First-principles data

At the r²SCAN level, Al2AsSb (R3m) (+1.6% biaxial strain in the (0001) plane) shows a m_h* (harmonic average over directions) of 0.206 m_0. According to r²SCAN, a two-dimensional structure of tantalum(IV) selenide (TaSe2) has a density of states within about 0.2 eV of the Fermi energy of 0.566 states/eV per atom. At the rSCAN level, NbScSr2O6 (Pmm2) shows a volume of 13.4 A^3/atom. According to GGA-PBE, GaScO3 (R3c) (at 10 GPa) has a theoretical electronic band gap of 4.20 eV. At the rev-vdW-DF2 level, 1T-chromium diselenide shows a density of states within about 0.2 eV of the Fermi energy of 0.578 states/eV per atom, a mean Fermi speed of 3.708 10⁵ m/s, a spin polarization ratio near the Fermi energy of 70.62 % and a maximum local spin moment of 2.478 μB. At the AM05 level, Ta2SrBa3O9 (P-3m1) (+1% (11-20) biaxial strain) shows a theoretical smallest direct gap of 3.443 eV. At the rVV10 level, Ga2NP (P3m1) shows a volume of 16.4 A^3/atom. According to GGA-PBE, Ni4CoSi10 (R-3m) (+1.5% strain along [0001], no Poisson relaxation) has a density of states within about 0.4 eV of the Fermi energy of 0.247 states/eV per atom, a strain-induced change in total energy of 2.274 meV per atom and a uniaxial stress (tension positive) of 3.729 GPa. At the PBEsol+D3(BJ) level, Rb4Si2GeCS2 (Cm) (+0.8% uniaxial strain along [100]) shows a theoretical smallest direct gap of 1.181 eV. According to PET-OMat-S (machine-learned potential), DyNaS2 (R-3m) has an E_f of -1.86 eV/atom. At the PET-OMAD-S (machine-learned potential) level, A15-type V3Ge (+3% strain along [111], no Poisson relaxation) shows a strain-induced change in total energy of 8.972 meV per atom and a uniaxial stress (tension positive) of 7.214 GPa. According to PBE+D3(BJ), MoSSe (P-6m2) (+2% (0001) biaxial strain) has an a-axis length of 3.275 angstrom, a unit-cell parameter c of 12.31 angstrom, a mass density of 6.013 g/cm3, a mean NN distance of 2.478 angstrom, a distance from molybdenum to the closest atom in its first coordination shell of 2.429 angstrom and a longest center-to-vertex distance in the Mo coordination polyhedron of 2.527 angstrom.